Computed values

PBEsol predicts that Fe substituting for In (site 3 of 6) in In3PAs2 (Pm) (4.17% Fe) (remark: doubtful: the moment doesn't fit the electron count, so bands are partly filled on this k-mesh) has a total spin moment per cell of 4.482 μ_B and a largest atomic spin magnetic moment of 3.115 μ_B.
r2SCAN predicts that a N_{O} center (2-fold site) in monoclinic InNaGe2O6 (C2/c, No. 15) (substitution level 1/24) has a total spin moment per cell of 1 μ_B.
r2SCAN+rVV10 predicts that Fe substituting for Pd in BaPdAg2In4 (R-3m) (1 in 4) (remark: doubtful) has a total spin moment per cell of 2.515 μ_B.
PBEsol gives V substituting for Mo (8-fold site) in Ti2Mo3 (R-3m) (1 in 21) (remark: doubtful) a total spin moment per cell of 0.927 μ_B.
LAK gives Fe substituting for V (10-fold site) in SrV3O7 (Pmmn) (16.7% Fe) a total spin moment per cell of 9 μ_B and a largest atomic spin magnetic moment of 3.950 μ_B.
BEEF-vdW predicts that a Zr_{i}^{0} center in monoclinic ZrMnNa2Se4 (P2/m, No. 10) (32 atoms per supercell) (remark: not the ground state) has a total spin moment per cell of 16.1 μ_B and a largest atomic spin magnetic moment of 4.303 μ_B.
MS-PBEl gives a neutral As vacancy (site 2 of 7) in In4Ga3As7 (P1) (28-atom cell) (remark: doubtful) a total spin moment per cell of 0.329 μ_B and a largest atomic spin magnetic moment of 0.049 μ_B.
mBJ gives a neutral B-on-N antisite in Mg3BN3 (P63/m) (28-atom cell) a total spin moment per cell of 2 μ_B and a largest atomic spin magnetic moment of 0.594 μ_B.
PBEsol gives a Ba_{Cs} center in orthorhombic CsTe (Pbam, No. 55) (x_Ba = 6.25%) (remark: doubtful) a total spin moment per cell of 0.456 μ_B and a largest atomic spin magnetic moment of 0.032 μ_B.
r2SCAN predicts that a Se_{Cl} center (site 1 of 2) in rhombohedral CaNa2GeCl6 (R3, No. 146) (substitution level 1/24) has a total spin moment per cell of 1 μ_B and a largest atomic spin magnetic moment of 0.260 μ_B.
LDA gives an Au_{Zn} center (site 2 of 2) in hexagonal Zn2CdS3 (P63mc, No. 186) (substitution level 1/16) (remark: doubtful) a total spin moment per cell of 0.413 μ_B and a largest atomic spin magnetic moment of 0.099 μ_B.
r2SCAN gives a B_{C} center (2-fold site) in monoclinic CsC2N5 (C2/c, No. 15) (substitution level 1/8) a total spin moment per cell of 1 μ_B and a largest atomic spin magnetic moment of 0.368 μ_B.
r2SCAN+D3(BJ) predicts that a Ga_{Pt} center in rhombohedral CaPtF6 (calcium hexafluoroplatinate(IV)) (R-3, No. 148) (substitution level 1/4) has a total spin moment per cell of 1 μ_B and a largest atomic spin magnetic moment of 0.148 μ_B.
r2SCAN gives Lu substituting for Gd (site 1 of 2) in Gd2O3 (Ia-3) (1 in 16) a total spin moment per cell of 105 μ_B and a largest atomic spin magnetic moment of 6.918 μ_B.
PBEsol predicts that a P_{S} center (site 1 of 3) in monoclinic Ba2TeS4 (P21/m, No. 11) (substitution level 1/16) has a total spin moment per cell of 1 μ_B and a largest atomic spin magnetic moment of 0.290 μ_B.
PBEsol gives a Cl_{S}^{0} center in monoclinic ZrHg3S2Cl6 (P21/c, No. 14) (48 atoms per supercell) a total spin moment per cell of 1 μ_B and a largest atomic spin magnetic moment of 0.254 μ_B.
HSEsol gives an O_{As} center (site 1 of 7) in monoclinic Al4In3As7 (Cm, No. 8) (substitution level 1/21) (remark: doubtful) a total spin moment per cell of 0.500 μ_B and a largest atomic spin magnetic moment of 0.082 μ_B.
PBEsol predicts that a Zn_{Pt} center in L12 Pt3Mn (substitution level 1/24) (remark: doubtful) has a total spin moment per cell of 33.25 μ_B.
PBEsol gives a Sn_{Al} center (site 1 of 2) in monoclinic ordered In0.6Al0.4P (Cm, No. 8) (substitution level 1/6) (remark: doubtful) a total spin moment per cell of 0.250 μ_B and a largest atomic spin magnetic moment of 0.031 μ_B.
PBEsol predicts that a Va_{F}^{0} center in monoclinic Ba2OFAt (C2/m, No. 12) (30 atoms per supercell) has a total spin moment per cell of 1 μ_B and a largest atomic spin magnetic moment of 0.035 μ_B.
DD-RSH-CAM predicts that In substituting for S in β-GaS (P63/mmc) (1 in 16) (remark: doubtful) has a total spin moment per cell of 0.500 μ_B and a largest atomic spin magnetic moment of 0.043 μ_B.
PBEsol+SOC predicts that a Va_{Sc}^{0} center in orthorhombic CrZnScO4 (Imma, No. 74) (28 atoms per supercell) (remark: doubtful) has a total spin moment per cell of 0.053 μ_B, a largest atomic spin magnetic moment of 2.104 μ_B and a largest magnitude of the atomic orbital moment μL of 0.027 μ_B.
r2SCAN+D3(BJ) gives B substituting for Ge in rutile GeO2 (P42/mnm) (6.25% B) a total spin moment per cell of 0.995 μ_B and a largest atomic spin magnetic moment of 0.237 μ_B.
MS0 gives an As_{Se} center in tetragonal GaAuSe2 (P42/m, No. 84) (substitution level 1/16) a total spin moment per cell of 1 μ_B and a largest atomic spin magnetic moment of 0.286 μ_B.
rSCAN predicts that an As_{O} center in hexagonal dilithium peroxide (P63/mmc, No. 194) (x_As = 2.78%) has a total spin moment per cell of 1 μ_B and a largest atomic spin magnetic moment of 0.322 μ_B.
r2SCAN predicts that a Hf_{K} center in orthorhombic KNbO3 (potassium metaniobate) (Amm2, No. 38) (x_Hf = 25%) (remark: doubtful: the moment doesn't fit the electron count, so bands are partly filled on this k-mesh) has a total spin moment per cell of 1.25 μ_B and a largest atomic spin magnetic moment of 0.176 μ_B.
r2SCAN+D3(BJ) gives a Ge_{P} center in trigonal SnP2O6F2 (P-3, No. 147) (substitution level 1/6) a total spin moment per cell of 1 μ_B and a largest atomic spin magnetic moment of 0.207 μ_B.
r2SCAN+rVV10 predicts that a Va_{Cs}^{0} center in hexagonal CsMnBr3 (caesium manganese bromide) (P63/mmc, No. 194) (30 atoms per supercell) (remark: not the ground state) has a total spin moment per cell of 29 μ_B and a largest atomic spin magnetic moment of 4.496 μ_B.
r2SCAN gives a Si_{Sb} center in monoclinic YSbS3 (P21/m, No. 11) (substitution level 1/6) a total spin moment per cell of 1 μ_B and a largest atomic spin magnetic moment of 0.256 μ_B.
rMGGAC gives Ba substituting for Y in hexagonal YH3O3 (P63/m) (1 in 4) a total spin moment per cell of 0.957 μ_B and a largest atomic spin magnetic moment of 0.093 μ_B.
PBEsol+SOC gives a C_{O} center in fluorite ceric oxide (x_C = 2.5%) a total spin moment per cell of 1.991 μ_B, a largest atomic spin magnetic moment of 0.661 μ_B and a largest magnitude of the atomic orbital moment μL of 0.008 μ_B.
vdW-DF predicts that a N_{O} center (next to 2 Ni) in cubic Ni2Y2O7 (Fd-3m, No. 227) (substitution level 1/28) has a total spin moment per cell of 1 μ_B and a largest atomic spin magnetic moment of 0.710 μ_B.